First-principles data

[rev-vdW-DF2 on r2SCAN+rVV10 geometries] single In atom on freestanding monolayer h-BN with a tetravacancy (one B and its three nearest neighbours missing) (remark: not checked against measurements): barrier to pass through the sheet from where it lands = 3.04 eV
[r2SCAN meta-GGA] 4H-carborundum, H_{i}–Be_{Si} pair, 4H polytype, charge -1, nearly C3v symmetry, local vibrational mode: the 3rd highest of 4, in a phonon gap: share of the mode's kinetic energy (on a C 1.07 Å from the defect's H) = 0.48, share of the mode's kinetic energy (on the defect's Be) = 0.09, share of the mode's kinetic energy (on a nearby Si, the higher in share of 2 such) = 0.08, share of the mode's kinetic energy (on the defect's H) = 0.05, share of the mode's kinetic energy (on a nearby Si, the lower in share of 2 such) = 0.03
[transition-state theory on HSE06-D3(BJ)//r2SCAN+rVV10] amorphous HfO2 film surface with an areal OH density of 6.7/nm², tetrakis(dimethylamido)hafnium adsorbed on a full inhibitor layer of methanethiol (bound by MeSH + OH* → CH3S* + H2O; 3.3 per nm²), less one molecule per cell,, 1.19 nm² cell, gas at 10 Pa (remark: not checked against measurements; one patch of a glass that a learned potential made; with estimated vibrations): log10 of the equilibrium fractional coverage by the intact molecule, ignoring reactions (250 °C) = -1.7
[r2SCAN+rVV10] SiH2(NMe2)2 adsorbed on α-cristobalite SiO2(101) with 4.9 single silanols per nm², coverage 0.61 per nm², intact: deformation energy of the surface = 0.22 eV, deformation energy of the adsorbate = 0.07 eV, interaction energy of the deformed adsorbate and surface = -1.22 eV, nonlocal dispersion term of the adsorption energy = -0.35 eV
[rev-vdW-DF2] clean 2×1-reconstructed Si(001) surface, band of the twist of BH2 bonded to two Ge (one mode per cell) at the reacting site after the step BH3(g) → BH2* + H* (at the two atoms of one dimer (bare Ge and bare Ge)), 2.4 nm² cell (remark: the product may have lower forms): harmonic wavenumber = 636 cm-1
[DD-PBE0 on HSE06 geometries] wurtzite GaN (P63mc), Na on Ga's site, charge -1, spin 1/2, about Cs symmetry, nucleus: N with 4 Ga at 1.94 to 1.96 Å, 2.93 Å from the atom with the most spin, mean of 2 alike: isotropic ¹⁴N hyperfine coupling a = 4.01 MHz, axial ¹⁴N hyperfine coupling b (A∥ = a + 2b) = 2.82 MHz, quadrupole coupling eQVzz/h of ¹⁴N = 0.16 MHz, net spin on the atom (in its Voronoi cell) = 0.050 electrons
[r2SCAN+rVV10] H2S/Ru(0001), clean surface, coverage 0.99 per nm², intact (remark: at best metastable, as a reacted form is lower in r2SCAN+rVV10): shortest bond from adsorbate S to surface Ru = 2.32 Å, largest change in S-H bond length on adsorption = 0.022 Å
[HSE06 hybrid DFT] amorphous In-Ga-Zn oxide (In:Ga:Zn = 1:1:2), O vacancy holding one H (charge 0; as H on metal; the missing O was bonded to 1 Ga and 2 Zn; nearest metals Ga at 1.8 Å, Zn at 2.1 Å, Zn at 2.7 Å, Zn at 2.8 Å and Zn at 3.7 Å) (remark: not checked against measurements; a learned potential made the glass; it may ionize in a larger cell): energy relative to the mean of the two neighbouring charge states (positive if this form is never stable) = 0.61 eV
[transition-state theory with Eckart tunneling on PW6B95-D3(BJ)//ωB97X-D3(BJ)] MoO2I2 + Al(CH3)3 → MoO2(CH3)I + Al(CH3)2I (gas-phase ligand exchange) (remark: not checked against measurements; overstated, as the saddle lies below the reactants): log10 of the rate constant in cm³ molecule⁻¹ s⁻¹ (100 °C, high-pressure limit) = -10.2, log10 of the rate constant in cm³ molecule⁻¹ s⁻¹ (200 °C, high-pressure limit) = -11.2, log10 of the rate constant in cm³ molecule⁻¹ s⁻¹ (300 °C, high-pressure limit) = -11.9, log10 of the rate constant in cm³ molecule⁻¹ s⁻¹ (400 °C, high-pressure limit) = -12.4
[DLPNO-CCSD(T)/CBS//B3LYP-D4 plus ωB97M-V/SMD solvation] Si-H scission by OH⁻ (aq., Si(GeH3)F2-H cluster for SiGe), 3 further explicit waters, etchant at 1 mol/L, associative path (remark: this method missed its lab check; another path, with a much lower barrier, may be taken instead): Gibbs energy barrier at 25 °C (largest rise from the reactants or any minimum reached first) = 80.3 kJ/mol, log10 of the Eyring rate per bond in s⁻¹ (25 °C, 1 mol/L of etchant) = -1.3
[scalar-relativistic LDA] isolated O⁰–Cr⁰ atom pair, lowest electronic state found, spin-unrestricted (remark: unlike r2SCAN's): net number of unpaired spins (0.125 Å apart) = 0.00, net number of unpaired spins (0.15 Å apart) = 0.00, net number of unpaired spins (0.6 Å apart) = 0.00, net number of unpaired spins (1.2 Å apart) = 2
[ωB97X-D3(BJ)] gaseous SeCl(NEtMe), name: chloro(ethylmethylamido)selenium: Hirshfeld charge on the Se atom = 0.16 e, Hirshfeld charge on the Cl atom = -0.18 e, Hirshfeld charge on the ethylmethylamido ligand = 0.01 e